Computed values

At the DFT (r2SCAN) level, barium tin oxide (BaSnO₃) in P2₁/c shows a density-of-states mass of conduction electrons of 0.40 m_0, a conduction-band effective DOS at room temperature of 6.5e+18 cm⁻³, a spacing of the two lowest CBs of 2.18 eV, an effective mass of holes of 4.8 m_0, a valence-band density-of-states effective mass of 5.8 m_0 and an effective valence band density of states (300 K) of 3.5e+20 cm⁻³.
According to DFT (r2SCAN), PaCrBiO₆ in P3̄1c has a density-of-states mass of conduction electrons of 9.5 m_0, a conduction-band effective DOS at room temperature of 7.3e+20 cm⁻³, an E(next same-spin CB) − E(lowest CB) of 1.31 eV, an effective mass of holes of 7.3 m_0, a valence-band density-of-states effective mass of 8.1 m_0 and an effective valence band density of states (300 K) of 5.8e+20 cm⁻³.
At the r²SCAN+rVV10 level, Na₆Ge₂Se₇ in C2/c shows a density-of-states mass of conduction electrons of 0.37 m_0, a conduction-band effective DOS at room temperature of 5.6e+18 cm⁻³, a spacing of the two lowest CBs of 0.31 eV, an effective mass of holes of 2.7 m_0, a valence-band density-of-states effective mass of 4.9 m_0 and an effective valence band density of states (300 K) of 2.8e+20 cm⁻³.
According to r²SCAN+U+rVV10, Fe₂NaRb₃Cl₈ in C2/m has a density-of-states mass of conduction electrons of 10 m_0, a conduction-band effective DOS at room temperature of 8.1e+20 cm⁻³, an E(next same-spin CB) − E(lowest CB) of 0.00 eV, an effective mass of holes of 29 m_0, a valence-band density-of-states effective mass of 11 m_0 and an effective valence band density of states (300 K) of 9.7e+20 cm⁻³.
At the r²SCAN+rVV10 level, TiGaBa₂Se₅ in Cmc2₁ shows a density-of-states mass of conduction electrons of 0.39 m_0, a conduction-band effective DOS at room temperature of 6.1e+18 cm⁻³, an E(next same-spin CB) − E(lowest CB) of 0.35 eV, an effective mass of holes of 5.4 m_0, a valence-band density-of-states effective mass of 11 m_0 and an effective valence band density of states (300 K) of 8.6e+20 cm⁻³.
According to r²SCAN+rVV10, C20H20S4Sn in I-4 has a density-of-states mass of conduction electrons of 4.3 m_0, a conduction-band effective DOS at room temperature of 2.2e+20 cm⁻³, a spacing of the two lowest CBs of 0.03 eV, an effective mass of holes of 23 m_0, a valence-band density-of-states effective mass of 16 m_0 and an effective valence band density of states (300 K) of 1.6e+21 cm⁻³.
According to r²SCAN+rVV10, C₁₀H₁₀Br₄I₂N₂O₂U in P1̄ has a density-of-states mass of conduction electrons of 28 m_0, a conduction-band effective DOS at room temperature of 3.7e+21 cm⁻³, a spacing of the two lowest CBs of 0.10 eV, an effective mass of holes of 12 m_0, a valence-band density-of-states effective mass of 11 m_0 and an effective valence band density of states (300 K) of 8.9e+20 cm⁻³.
At the r²SCAN+rVV10 level, Al₃PrBr₁₂ in P3₁21 shows a density-of-states mass of conduction electrons of 17 m_0, a conduction-band effective DOS at room temperature of 1.7e+21 cm⁻³, a spacing of the two lowest CBs of 0.00 eV, a valence-band density-of-states effective mass of 14 m_0, an effective valence band density of states (300 K) of 1.3e+21 cm⁻³ and an energy separation ΔE to the next valence band of 0.00 eV.
According to DFT (r2SCAN), NbPuCsO₆ in Imma has a density-of-states mass of conduction electrons of 5.8 m_0, a conduction-band effective DOS at room temperature of 3.5e+20 cm⁻³, an E(next same-spin CB) − E(lowest CB) of 0.00 eV, an effective mass of holes of 5.1 m_0, a valence-band density-of-states effective mass of 5.6 m_0 and an effective valence band density of states (300 K) of 3.4e+20 cm⁻³.
At the r²SCAN+rVV10 level, C₁₂H₁₃N₃O₃ in P1̄ shows a density-of-states mass of conduction electrons of 11 m_0, a conduction-band effective DOS at room temperature of 8.6e+20 cm⁻³, a spacing of the two lowest CBs of 0.08 eV, an effective mass of holes of 6.3 m_0, a valence-band density-of-states effective mass of 7.1 m_0 and an effective valence band density of states (300 K) of 4.8e+20 cm⁻³.
According to r²SCAN+rVV10, MgLaRbCl₆ in P3̄1c has a density-of-states mass of conduction electrons of 45 m_0, a conduction-band effective DOS at room temperature of 7.7e+21 cm⁻³, a spacing of the two lowest CBs of 0.00 eV, an effective mass of holes of 13 m_0, a valence-band density-of-states effective mass of 20 m_0 and an effective valence band density of states (300 K) of 2.3e+21 cm⁻³.
At the DFT (r2SCAN) level, BiSrF₅ in Pbcm shows a density-of-states mass of conduction electrons of 0.89 m_0, a conduction-band effective DOS at room temperature of 2.1e+19 cm⁻³, a spacing of the two lowest CBs of 0.10 eV, an effective mass of holes of 7.2 m_0, a valence-band density-of-states effective mass of 14 m_0 and an effective valence band density of states (300 K) of 1.3e+21 cm⁻³.